Calculated properties

crystal; symmetry; system; functional; remark; ²⁹Si a_iso [MHz]; anisotropic ²⁹Si hyperfine constant b (A∥ = a + 2b) [MHz]
4H-CSi; P63mc; complex formed by a S-for-C substitution and a vanadium-for-Si substitution, 4H polytype, charge 0, spin 3/2, on the quasi-cubic site of C and the quasi-cubic site of Si, about Cs symmetry, nucleus: Si with 4 C at 1.83 to 1.93 Å, 2.68 Å from the atom with the most spin; DFT-HSE06; the isotropic part lacks core polarization; -7.85; -0.62
diamond cubic Si; Fd-3m; Au on Si's site next to In on Si's site, charge 0, spin 1, about C3v symmetry, nucleus: Si with 4 Si at 2.34 to 2.36 Å, 3.93 Å from the atom with the most spin, mean of 6 alike; PBEsol on HSE06 geometries; "the ground state is unsure; the isotropic part lacks core polarization"; -3.41; -1.66